Y6In3O2 (I4/mmm)
functional: r2SCAN+rVV10
bulk modulus B: 72 GPa